{"formula": "α-quartz silicon(IV) oxide", "case": "interstitial potassium, charge +1, atom: O with 2 Si at 1.64 Å and 1 K at 2.58 Å, 2.6 Å from the defect", "xc": "r2SCAN", "O Bader charge q (ground state) [e]": -1.62, "defect-induced change in the Bader charge on oxygen [e]": 0.00}
{"formula": "m-hafnium(IV) oxide", "case": "complex formed by fluorine on the oxygen site and silicon on the hafnium site, +1 charge state, on the oxygen site with 3 hafnium neighbors between 2.04 and 2.14 Å", "xc": "r2SCAN", "net Bader charge of one oxygen atom located 3.7 Å from the centre of the defect [e]": -1.29, "average partial charge from Bader analysis of 2 oxygen atoms 3.8 Å away from the defect center [e]": -1.33, "net Bader charge of one hafnium atom located 3.9 Å from the centre of the defect [e]": 2.66, "net Bader charge of one oxygen atom located 4.2 Å from the centre of the defect [e]": -1.35}
{"formula": "hydroxylated α-Al2O3(1-102), with 4.1 terminal OH and 4.1 bridging OH per nm²", "case": "surface O atom (bonded to 3 Al, and to Hf of the adsorbate; 1.3 Å below the adsorbate-free surface's top heavy atom) beside the adsorbed product of the step O-H* + HfCl4 → O-HfCl3* + HCl, coverage 0.82 per nm²", "xc": "r2SCAN on r2SCAN+rVV10 geometries", "remark": "the product may have lower forms", "ground-state q_Bader(O) [e]": -1.55, "QTAIM charge of O in the presence of the core hole, including the hole's charge [e]": -0.92}